{"formula": "rutile OsO₂ (001) surface", "case": "film thickness 8.0 Å", "xc": "DFT-PBEsol", "surface formation energy [J/m^2]": 2.35}
{"formula": "Cs₂SnBr₂I₄ (101) surface", "sg": "I4/mmm", "case": "film thickness 20.5 Å", "xc": "revPBE", "remark": "doubtful: it includes the strain energy of another functional's geometry", "surface formation energy [J/m^2]": 0.01}
{"formula": "PdRu3", "sg": "Pm-3m", "case": "(111) surface, 4.4 Å film", "xc": "r2SCAN+rVV10", "surface formation energy [J/m^2]": 2.46}
{"formula": "wurtzite AlN (101̄0) surface", "case": "film thickness 13.5 Å", "xc": "DFT-PBEsol", "surface formation energy [J/m^2]": 2.33}
{"formula": "VO₂(R)", "case": "(100) surface plane, film thickness 6.9 Å", "xc": "DFT (LDA)", "remark": "doubtful: it includes the strain energy of another functional's geometry", "surface formation energy [J/m^2]": 1.16}
{"formula": "HfSiO4", "sg": "P-421m", "case": "(100) surface, 6.7 Å film", "xc": "DFT (r2SCAN)", "surface formation energy [J/m^2]": 0.82}
{"formula": "MnP-type PtSi (100) surface", "case": "film thickness 5.6 Å", "xc": "optB88-vdW", "remark": "doubtful: it includes the strain energy of another functional's geometry", "surface formation energy [J/m^2]": 1.55}
{"formula": "GeSiCSn", "sg": "P3m1", "case": "(11-20) surface, 7.4 Å film", "xc": "DFT-PBE", "remark": "doubtful: it includes the strain energy of another functional's geometry", "surface formation energy [J/m^2]": 0.81}
{"formula": "InScO3", "sg": "C2/m", "case": "(100) surface, 5.7 Å film", "xc": "DFT-PBEsol", "surface formation energy [J/m^2]": 0.98}
{"formula": "Al4SiO8", "sg": "C2/m", "case": "(001) surface, 14.8 Å film", "xc": "RPBE", "remark": "doubtful: it includes the strain energy of another functional's geometry", "surface formation energy [J/m^2]": 1.71}
{"formula": "Ti₃O₅ (001) surface", "sg": "Cmcm", "case": "film thickness 14.9 Å", "xc": "DFT (r2SCAN)", "remark": "doubtful: it includes the strain energy of another functional's geometry", "surface formation energy [J/m^2]": 1.40}
{"formula": "delta′-Ti₂N (001) surface", "case": "film thickness 11.1 Å", "xc": "DFT-PBE", "surface formation energy [J/m^2]": 1.88}
{"formula": "In₂AlP₂As (112̄0) surface", "sg": "P3m1", "case": "film thickness 6.2 Å", "xc": "DFT (LDA)", "remark": "doubtful: it includes the strain energy of another functional's geometry", "surface formation energy [J/m^2]": 0.80}
{"formula": "ScInN₂ (101̄0) surface", "sg": "R3̄m", "case": "film thickness 4.7 Å", "xc": "PET-OMAD-S (machine-learned potential)", "surface formation energy [J/m^2]": 2.61}
{"formula": "Si2CGe", "sg": "R3m", "case": "(11-20) surface, 5.3 Å film", "xc": "DFT-PBEsol", "surface formation energy [J/m^2]": 1.29}
{"formula": "TiCrS₂ (101̄0) surface", "sg": "P3̄m1", "case": "film thickness 11.7 Å", "xc": "DFT-PBE", "surface formation energy [J/m^2]": 0.62}
{"formula": "Cu3Au-type PtNi₃ (111) surface", "case": "film thickness 6.3 Å", "xc": "DFT (LDA)", "remark": "doubtful: it includes the strain energy of another functional's geometry", "surface formation energy [J/m^2]": 2.68}
{"formula": "SnSi5C2", "sg": "Cm", "case": "(010) surface, 5.4 Å film", "xc": "DFT (r2SCAN)", "remark": "doubtful: it includes the strain energy of another functional's geometry", "surface formation energy [J/m^2]": 1.40}
{"formula": "orthorhombic NiGe (100) surface", "case": "film thickness 10.8 Å", "xc": "DFT (r2SCAN)", "remark": "doubtful: it includes the strain energy of another functional's geometry", "surface formation energy [J/m^2]": 1.98}
{"formula": "β-Ag₂Te (001) surface", "sg": "P2₁/c", "case": "film thickness 3.9 Å", "xc": "r2SCAN+D3(BJ)", "remark": "doubtful: it includes the strain energy of another functional's geometry", "surface formation energy [J/m^2]": 0.47}
{"formula": "CdHgSe₂ (112̄0) surface", "sg": "P3m1", "case": "film thickness 4.4 Å", "xc": "r2SCAN+D4", "remark": "doubtful: it includes the strain energy of another functional's geometry", "surface formation energy [J/m^2]": 0.28}
{"formula": "TiTaNbC₃ (110) surface", "sg": "I4mm", "case": "film thickness 4.4 Å", "xc": "DFT-PBEsol", "surface formation energy [J/m^2]": 1.98}
{"formula": "Ni₂GeSi (010) surface", "sg": "Pmn2₁", "case": "film thickness 16.0 Å", "xc": "DFT-PBE", "surface formation energy [J/m^2]": 1.64}
{"formula": "Bi₂Se₃ (100) surface", "sg": "Pnma", "case": "film thickness 11.6 Å", "xc": "PBEsol+D3", "remark": "doubtful: it includes the strain energy of another functional's geometry", "surface formation energy [J/m^2]": 0.37}